An O atom (bonded to 1 In and 2 Ga; 3.21 Å from the defect) at an O vacancy holding one H (charge -1; as H on metal; the missing O was bonded to 1 In and 2 Ga; nearest metals Ga at 1.6 Å, In at 1.7 Å, Ga at 2.1 Å, Ga at 3.2 Å and Ga at 3.8 Å) in indium gallium oxide (amorphous, 1 In per 2 Ga) was studied in HSE06 on r2SCAN geometries (remark: such values missed their lab check; a learned potential made the glass; metals trap two of the electrons, and in HSE06 such forms are almost never as stable as charge +1), where its quadrupole coupling C_Q of ¹⁷O equals 4.88 MHz.
An O atom (bonded to 3 In and 1 Zn at 1.98 to 2.30 Å) (the lower in coupling of 2 such) in indium zinc oxide (amorphous, 2 In per 1 Zn) (defect-free, melt-quenched sample 6) was studied in r²SCAN (remark: such values missed their lab check; a learned potential made the glass), where its quadrupole coupling C_Q of ¹⁷O equals 1.58 MHz and its field-gradient asymmetry η equals 0.73.
Within HSE06 on r2SCAN geometries, an O atom (bonded to 3 In at 2.04 to 2.15 Å) (the lower in coupling of 2 such) in indium gallium oxide (amorphous, 3 In per 1 Ga) (defect-free, melt-quenched sample 6) (remark: such values missed their lab check; a learned potential made the glass; the sign means little, as η is near 1) is found to have a quadrupole coupling C_Q of ¹⁷O of -5.09 MHz.
Within r²SCAN, an O atom (bonded to 1 Ga and 2 Zn at 1.83 to 1.95 Å) in gallium zinc oxide (amorphous, 2 Ga per 1 Zn) (defect-free, melt-quenched sample 6) (remark: such values missed their lab check; a learned potential made the glass) is found to have a quadrupole coupling C_Q of ¹⁷O of 4.06 MHz and a field-gradient asymmetry η of 0.75.